Computed values

* Fr$_{2}$Au$_{2}$SeS (space group Amm2): HISS (remark: doubtful: it includes the strain energy of another functional's geometry) energy of mixing ΔE$_{mix}$ (reference states: FrAuSe and FrAuS, both in space group Cmcm) 1.946 meV/atom